Calculated properties

According to r²SCAN, the (10-11) facet of NV (space group P63/mmc, no. 194) has a surface energy of 2.43 J/m2.